First-principles data

bare monoclinic HfO2(-111), band of the antisymmetric deformation of CH3 bonded to N (8 modes per cell) at the reacting site after the step SiMe2(NMe2)2 → SiMe2(NMe2)* + NMe2*, 1.3 nm² cell
functional: r2SCAN+rVV10
remark: not checked against measurements; the product may have lower forms
infrared intensity per cell for polarization perpendicular to the surface: 14 km/mol

amorphous InGaZnO4 with 6.9 OH per nm², band of the Ga-O stretch of OH bonded to Ga (the higher in wavenumber of 2 such; one mode per cell) at the reacting site before the step O-H* + O-ZnEt* → (O)2Zn* + C2H6 (earlier: ZnEt2 binds at O-H and loses Et as C2H6), 1.2 nm² cell
functional: DFT-PBEsol
remark: not checked against measurements; one small patch, and a learned potential made the glass
infrared intensity per cell for polarization perpendicular to the surface: 8.9 km/mol

α-cristobalite SiO2(101) with 4.9 single silanols per nm², band of the Hf-O stretch of OH bonded to Hf (mixed with the bend of OH bonded to Hf; the 2nd highest in wavenumber of 3 such; one mode per cell) at the reacting site before the step Hf-O-H* + InMe3 → Hf-O-InMe2* + CH4 (earlier: HfCl4 binds at O-H and loses Cl as HCl, then H2O replaces the grafted group's Cl with OH, releasing HCl (three times)), 1.6 nm² cell
functional: DFT-PBEsol
remark: not checked against measurements; less sure, as it couples to atoms that were held; rough, from few k-points
IR intensity per cell summed over both in-plane directions: 52 km/mol

hydroxylated alpha-Al2O3 (0001) carrying 15.3 × 10¹⁴ bridging OH/cm², band of the O-H stretch of hydrogen-bonded OH bonded to two Al (2 modes per cell) at the reacting site before the step O-H* + (O)2HfCl2* → (O)3HfCl* + HCl (earlier: HfCl4 binds at O-H and loses Cl as HCl, then the grafted group loses Cl as HCl to another O-H), 1.4 nm² cell
functional: r2SCAN+rVV10
remark: not checked against measurements
infrared intensity per cell for polarization perpendicular to the surface: 98 km/mol